Computed values

According to r²SCAN, wurtzite-structure AlN with 16.7% of its cation sites occupied by Cr (zero external stress, random alloy modelled by one Al₄₀Cr₈N₄₈ SQS) (remark: not checked against measurements) has a lattice constant a of 3.144 Å and a lattice constant c of 4.950 Å.

According to scalar-relativistic r2SCAN, an isolated neutral Ga–Pb atom pair (lowest-energy electronic solution found, vs. two non-interacting atoms) (remark: not checked against measurements) has an interaction energy (0.35 Å apart) of 8813.6 eV, an interaction energy (0.4 Å apart) of 6072.7 eV, an interaction energy (0.45 Å apart) of 4298.9 eV, an interaction energy (0.5 Å apart) of 3075.4 eV, an interaction energy (0.6 Å apart) of 1624.4 eV and an interaction energy (0.7 Å apart) of 921.8 eV.

According to HSE06 on r2SCAN geometries, a Zn atom (bonded to 4 O; 3.79 Å from the defect) at an O vacancy holding one H (charge -1; as H on metal; the missing O was bonded to 2 In and 1 Ga; nearest metals Ga at 1.9 Å, In at 2.0 Å, In at 2.2 Å, Zn at 3.3 Å and Zn at 3.4 Å) in amorphous InGaZnO4 of low density (4.75 g/cm³) (remark: such values missed their lab check; a learned potential made the glass; the structure isn't a minimum in HSE06; metals trap two of the electrons, and in HSE06 such forms are almost never as stable as charge +1) has a quadrupole coupling C_Q of ⁶⁷Zn of -28.6 MHz.

According to ωB97M-V//ωB97X-D3(BJ), gaseous V(NH2)2 (name: diamidovanadium) (remark: not checked against measurements; spin-contaminated) has a vertical electron affinity of 0.24 eV.

At the a collision-limit estimate on PBE0-D3(BJ) level, the gas-phase reaction MgCl(OtBu) → MgCl + OtBu (remark: not checked against measurements) shows a log10 of an upper bound on the high-pressure rate constant in s⁻¹ (200 °C) of -22.7, a log10 of an upper bound on the high-pressure rate constant in s⁻¹ (300 °C) of -15.5 and a log10 of an upper bound on the high-pressure rate constant in s⁻¹ (400 °C) of -10.4.

At the ωB97X-D3(BJ) level, gaseous ZrCl4(OH2) (name: aquatetrachlorozirconium) shows a Hirshfeld charge on the Zr atom of 0.57 e, a least positive Hirshfeld charge on one Cl atom of -0.21 e, a most positive Hirshfeld charge on one Cl atom of -0.18 e and a Hirshfeld charge on the aqua ligand of 0.21 e.

At the scalar-relativistic ωB97M-V level, an isolated neutral Sc–Re atom pair (collision: head-on, energy: CM frame, electronic state: lowest found) (remark: not checked against measurements; lacks spin-orbit coupling, which matters here) shows a distance of closest approach (at 1 eV) of 1.779 Å, a distance of closest approach (at 3 eV) of 1.659 Å, a distance of closest approach (at 10 eV) of 1.482 Å, a distance of closest approach (at 30 eV) of 1.291 Å and a distance of closest approach (at 100 eV) of 1.055 Å.

According to r2SCAN+rVV10, one Rh atom on free-standing monolayer h-BN with a single B vacancy whose 3 rim atoms are replaced by O (at the top of the penetration barrier) has a distance from the sheet's mid-plane of 2.07 Å, a Bader charge of Rh of 0.14 e, a Hirshfeld moment of Rh of 0.93 μB, a net spin moment of 1 μB, a shortest Rh-B distance of 1.94 Å and a shortest Rh-O distance of 1.95 Å.

According to optB88-vdW//r2SCAN+rVV10, tetraisopropoxohafnium adsorbed on Cu2O(100) with 5.6 bridging OH per nm² (a model of copper's native oxide) (1.43 nm² cell) (remark: not checked against measurements; crowded by its periodic images; includes a rearrangement of the surface) has a molecular adsorption energy (negative if bound) of -1.81 eV.

At the RPBE//r2SCAN+rVV10 level, the etch reaction LiF(s) + HCl(g) → LiCl(g) + HF(g) of bulk LiF (space group Fm-3m) (remark: only r2SCAN+rVV10 has a lab check's verdict) shows an overall reaction energy per atom removed of 2.03 eV.

At the PBEsol level, layered hexagonal (held flat) Al0.75Sc0.25N with Zn on 12.5% of the cation sites and compensating vacancies on 4.17% of the N sites (stress-free, one quasi-random Al30Sc12Zn6N46 cell) (remark: the same calculation in HSE06 missed its lab check) shows a theoretical band gap (counting any defect levels) of 0.22 eV.

According to ωB97X-D3(BJ), the gas-phase oxidative addition RhCl3 + HI → RhHCl3I (remark: a species has a lower, rearranged form) has a I-H distance (broken bond, in the product) of 2.98 Å, a I-H Mayer bond order (broken bond, in the product) of 0.00, a Rh-I distance (new bond in the product) of 2.60 Å, a Rh-I Mayer bond order (new bond in the product) of 0.70, a Rh-H distance (new bond in the product) of 1.48 Å and a Rh-H Mayer bond order (new bond in the product) of 0.92.